Simulation summary

PBE0 gives the Vac_Al-Mg_Al complex in wurtzite AlN (space group P6₃mc) (remark: Mg_Al–v_Al(+2) can rearrange into a lower defect; the host may rearrange around Mg_Al–v_Al(+2); Mg_Al–v_Al can rearrange into a lower defect) a transition level above valence band (+2/0) of 0.73 eV.

DFT-r2SCAN predicts that the (101̄1) face of Cu₃VSeS₃ (space group R3m) (half a plane of Cu termination above 2 S and, on the other side, half a plane of Cu termination above Se) has a mean surface energy of 0.55 J/m², an empty surface states below conduction bottom of 0.25 eV and a mean tensile surface stress averaged over directions of 0.1 N/m.

DFT-r2SCAN gives the (011̄) face of AgV₂(P₂O₇)₂ (space group P1̄) (O termination above Ag, P and O) a work function of 5.40 eV.

r2SCAN with HSE06 band edges predicts that Siᵢ in K2NiF4-type Ca₂SiO₄ has a zero phonon line (hole capture at charge 0) of 3.35 eV, a relaxation energy (hole capture at charge 0) of 1.35 eV, a mean phonon energy (hole capture at charge 0) of 59 meV, a classical barrier to nonradiative capture (hole capture at charge 0) of 0.74 eV, an emission peak if radiative (hole capture at charge 0) of 2.00 eV and an emission width at 300 K (hole capture at charge 0) of 0.74 eV.

DFT-r2SCAN predicts that the (011̄2) face of SrRuO₃ (space group R3̄c) (SrO termination above O and, on the other side, O termination above Ru) has a mean surface energy of 1.32 J/m² and a mean tensile surface stress averaged over directions of 2.3 N/m.

DD-RSH-CAM predicts that Vac_Cu in wurtzite-stannite Cu₂HgGeS₄ has a transition level above valence band (0/-1) of 0.05 eV and a transition level below conduction band (0/-1) of 1.54 eV.

r2SCAN with HSE06 band edges gives Hᵢ in BaGe₂ (space group Pnma) (in the growth that favours it most) a formation energy with Fermi level in mid gap of 1.38 eV.

r2SCAN with HSE06 band edges gives F_O in SrAl₂Sb₂O₇ (space group R32) (site 3b at 0 0 0.5, in the growth that favours it most) (remark: further charges may be stable) a formation energy with Fermi level at valence band top (charge +1) of -1.10 eV.

DFT-r2SCAN predicts that the (001) face of alpha-Cu₃V₂O₈ (space group P1̄) (O termination above O and Cu, from the bulk band edges) has an ionization energy of 6.74 eV.

DFT-HSE06 gives the Vac_Ga-Si_Ga complex in InGaZnO₄ (space group P2/m) (an ordered alloy) (remark: Si_Ga–v_Ga can rearrange into a lower defect; v_Ga can rearrange into a lower defect) a binding energy (positive if they attract) (Si_Ga(+1) + v_Ga(-3) → Si_Ga–v_Ga(-2)) of 1.44 eV.

DFT-r2SCAN predicts that the (001) face of HfZrO₄ (space group P4̄m2) (O termination above Hf, from the bulk band edges) has an electron affinity of 3.48 eV.

r2SCAN with HSE06 band edges gives Ti on Zn's site in Zn2Ti3O8 (space group P4332) (remark: further charges may be stable) an emission width at 300 K (hole capture at charge +1) of 0.60 eV.